{"formula": "tetragonal Zn2GeSe4", "sg": "I-42m", "xc": "G0W0@r2SCAN", "calculated fundamental band gap from G₀W₀ [eV]": 2.88}
{"formula": "monoclinic barium neodymium indium oxide BaNdInO4", "sg": "P2_1/c", "xc": "r2SCAN", "mass per unit volume [g/cm3]": 6.83, "energy above the convex hull of competing phases [meV/atom]": -11}
{"formula": "Sc2Se2S", "sg": "C2/m", "case": "interstitial H", "xc": "the study of a defect (r2SCAN, against HSE06's band edges)", "defect formation enthalpy at mid-gap EF under the growth conditions most favourable to the defect [eV]": 1.18}
{"formula": "tetragonal hafnium nickel silicide HfNiSi2", "sg": "P4/nmm", "case": "(102) facet, NSP calculation", "xc": "r2SCAN", "surface energy [J/m^2]": 1.80}
{"formula": "trigonal hafnium niobium telluride HfNbTe4", "sg": "P-3m1", "xc": "r2SCAN+rVV10", "E_f [eV atom⁻¹]": -0.72}
{"formula": "M'-TaLuO4", "sg": "P2/c", "case": "Mg at the Lu position", "xc": "the study of a defect (r2SCAN, against HSE06's band edges)", "defect formation enthalpy at mid-gap EF under the growth conditions most favourable to the defect [eV]": 0.28}
{"formula": "MgSn3", "sg": "Pm-3m", "xc": "r2SCAN+rVV10", "mass per unit volume [g/cm3]": 6.28, "energy above the convex hull of competing phases [meV/atom]": 146, "cohesive energy Ec [eV atom⁻¹]": 3.01, "DOS(EF) [per eV per atom]": 0.34}
{"formula": "rhombohedral lithium chromium titanium oxide Li2Cr3TiO8", "sg": "R-3m", "xc": "r2SCAN+U", "E_f [eV atom⁻¹]": -2.52}
{"formula": "orthorhombic barium zinc oxide BaZnO2", "sg": "Cmcm", "xc": "r2SCAN, of the electrons alone, at long wavelengths", "n_max − n_min": 0.086, "refractive index": 2.031}
{"formula": "triclinic intermetallic Fe3Zn2", "sg": "P-1", "xc": "r2SCAN", "lowest formation energy of an AB + BA antisite defect pair [eV]": -0.03}
{"formula": "tetragonal barium strontium titanium oxide BaSrTi2O6", "sg": "I4mm", "experiment": "Ba0.5Sr0.5TiO3 (alloy, Pm-3m): optical gap = 3.2 eV (film, spin-coated at 8000 rpm on Si, annealed at 850 C, Tauc plot from reflectance)", "xc": "G0W0 with spin-orbit coupling", "calculated energy gap [eV]": 3.56}
{"formula": "orthorhombic CuGeON", "sg": "Pmc2_1", "case": "NSP calculation", "xc": "r2SCANh", "calculated direct gap Eg^dir [eV]": 2.52, "mass per unit volume [g/cm3]": 5.25}